First-principles data

crystal	case	method	remark	result
amorphous InGaZnO4 generated with a cooling rate of 3 K/ps	O atom (neighbours Ga at 1.83 Å (which has 4 O), In at 2.05 Å (5 O), In at 2.23 Å (6 O)), melt-quench model no. 5, without defects, 1 eV smearing, energy calibration from the experimental ZnO peak position	r2SCAN with a full core hole	not checked against measurements; a learned potential made the glass	maximum cross-section σ_max of the 1st of 3 O K-edge absorption peaks 1.12 Mb; maximum cross-section σ_max of O K-edge absorption peak 2 of 3 0.78 Mb; O K-edge XANES peak cross-section (peak 3 of 3) 0.65 Mb
amorphous In-Zn oxide (In:Zn = 2:1)	O atom (neighbours Zn at 1.96 Å (which has 4 O), Zn at 2.00 Å (5 O), In at 2.14 Å (4 O), In at 2.42 Å (6 O)), defect-free, quenched sample 7, 1 eV broadening, energy scale calibrated to ZnO's measured peak	r2SCAN with half a core hole	not checked against measurements; a learned potential made the glass	maximum cross-section σ_max of the 1st of 3 O K-edge absorption peaks 1.02 Mb; maximum cross-section σ_max of O K-edge absorption peak 2 of 3 0.91 Mb; O K-edge XANES peak cross-section (peak 3 of 3) 0.75 Mb
amorphous indium gallium zinc oxide with an atomic ratio of In:Ga:Zn = 3:2:1	O atom (neighbours Ga at 1.84 Å (which has 4 O), In at 2.12 Å (5 O), In at 2.21 Å (6 O); 2.47 Å from the defect) at an O vacancy (charge 0; the missing O was bonded to 2 In and 2 Ga; nearest metals Ga at 1.7 Å, Ga at 1.8 Å, In at 2.0 Å, In at 2.4 Å and In at 3.5 Å), broadened by 1 eV, energy scale aligned to the experimental peak of ZnO	r2SCAN with half a core hole	not checked against measurements; a learned potential made the glass; includes a lasting rearrangement of the glass	maximum cross-section σ_max of the 1st of 3 O K-edge absorption peaks 1.14 Mb; maximum cross-section σ_max of O K-edge absorption peak 2 of 3 0.91 Mb; O K-edge XANES peak cross-section (peak 3 of 3) 0.90 Mb
amorphous indium gallium zinc oxide with an atomic ratio of In:Ga:Zn = 2:1:3	O atom (of a hydroxyl; neighbours Zn at 1.98 Å (which has 4 O), In at 2.17 Å (6 O), Zn at 2.19 Å (5 O); H at 1.013 Å; 1.01 Å from the defect) at interstitial H (charge +1; as a hydroxyl; nearest metals Zn at 2.4 Å, Zn at 2.5 Å, In at 2.5 Å, Ga at 2.7 Å and In at 2.7 Å), broadened by 1 eV, energy scale aligned to the experimental peak of ZnO	r2SCAN with half a core hole	not checked against measurements; a learned potential made the glass; includes a lasting rearrangement of the glass	maximum cross-section σ_max of the 1st of 3 O K-edge absorption peaks 0.84 Mb; maximum cross-section σ_max of O K-edge absorption peak 2 of 3 0.87 Mb; O K-edge XANES peak cross-section (peak 3 of 3) 1.34 Mb
amorphous In-Ga-O with In:Ga = 1:2	O atom (neighbours In at 1.99 Å (which has 4 O), In at 2.02 Å (5 O), Ga at 2.05 Å (5 O); 2.85 Å from the defect) at an O vacancy (charge +2; the missing O was bonded to 1 In and 2 Ga; nearest metals Ga at 2.4 Å, In at 2.5 Å, Ga at 2.5 Å, In at 3.1 Å and Ga at 3.6 Å), broadened by 1 eV, energy scale aligned to the experimental peak of ZnO	LAK with a full core hole on r2SCAN geometries	not checked against measurements; a learned potential made the glass; includes a lasting rearrangement of the glass	maximum cross-section σ_max of the 1st of 4 O K-edge absorption peaks 0.70 Mb; maximum cross-section σ_max of O K-edge absorption peak 2 of 4 0.57 Mb; O K-edge XANES peak cross-section (peak 3 of 4) 0.59 Mb; cross section at the 4th of 4 maxima in the O K-edge XANES 0.63 Mb
amorphous In-Ga-Zn oxide (In:Ga:Zn = 2:3:1)	O atom (neighbours Ga at 1.80 Å (which has 4 O), Ga at 1.85 Å (4 O), In at 2.28 Å (5 O); 3.38 Å from the defect) at an O vacancy (charge +2; the missing O was bonded to 1 In and 2 Ga; nearest metals Ga at 2.4 Å, In at 2.5 Å, Ga at 3.4 Å, In at 3.4 Å and Ga at 3.4 Å), 1 eV broadening, energy scale calibrated to ZnO's measured peak	r2SCAN with half a core hole	not checked against measurements; a learned potential made the glass; includes a lasting rearrangement of the glass	maximum cross-section σ_max of the 1st of 3 O K-edge absorption peaks 0.84 Mb; maximum cross-section σ_max of O K-edge absorption peak 2 of 3 1.35 Mb; O K-edge XANES peak cross-section (peak 3 of 3) 0.42 Mb
amorphous Ga-Zn-O with Ga:Zn = 1:5	O atom (neighbours Ga at 1.85 Å (which has 4 O), Zn at 1.88 Å (4 O), Zn at 1.91 Å (4 O)), melt-quench model no. 2, without defects, 1 eV smearing, energy calibration from the experimental ZnO peak position	r2SCAN with half a core hole	not checked against measurements; a learned potential made the glass	maximum cross-section σ_max of the 1st of 3 O K-edge absorption peaks 1.00 Mb; maximum cross-section σ_max of O K-edge absorption peak 2 of 3 0.92 Mb; O K-edge XANES peak cross-section (peak 3 of 3) 0.48 Mb
amorphous Ga-Zn-O with Ga:Zn = 5:1	O atom (neighbours Ga at 1.82 Å (which has 4 O), Zn at 1.99 Å (5 O), Zn at 2.04 Å (6 O), Ga at 2.29 Å (5 O)), melt-quench model no. 3, without defects, 1 eV smearing, energy calibration from the experimental ZnO peak position	r2SCAN with half a core hole	not checked against measurements; a learned potential made the glass	maximum cross-section σ_max of the 1st of 2 O K-edge absorption peaks 1.19 Mb; maximum cross-section σ_max of O K-edge absorption peak 2 of 2 0.83 Mb